Calculations on MgCdZnO3 in P3m1 with PBE yield a K0 of 108 GPa.

With MACE-MPA-0+D3(BJ) (machine-learned potential), we obtain for Th2Se3S3 in Pm a K0 of 29 GPa.

Calculations on PdTiSi₂ in Pmn2₁, orthorhombic with PET-MAD-S 1.6 (machine-learned potential) yield a K0 of 139 GPa.

With PBEsol+D3(BJ), we obtain for zinc-blende CdS in F-43m a K0 of 67 GPa. In experiments on CdS (hexagonal, P63mc), the bulk modulus is 59 GPa (293 K, polycrystal average from single-crystal data).

Calculations on Zr₂HfSi₃N₈ in P1, triclinic with PBEsol yield a K0 of 159 GPa.

Calculations on GaAlSb₂ in P4̄m2, tetragonal with PBEsol yield a K0 of 53 GPa.

Calculations on Zn3CdO4 in P-43m with PBE yield a K0 of 119 GPa.

With PET-MAD-S 1.6 (machine-learned potential), we obtain for BeGeAs2 in R3m a K0 of 68 GPa.

With rigid-ion Morse (force field), we obtain for SnSiO₄ in C2, monoclinic a K0 of 47 GPa.

Calculations on Pt₈SiGe₃ in P4/mmm, tetragonal with PET-OMAD-S (machine-learned potential) yield a K0 of 196 GPa.

Calculations on Mo₃WS₈ in P6̄m2, hexagonal with SevenNet-0+D3(BJ) (machine-learned potential) yield a K0 of 74 GPa.

Calculations on Zr₂SiGe in Pmn2₁, orthorhombic with PET-MAD-S 1.6 (machine-learned potential) yield a K0 of 122 GPa.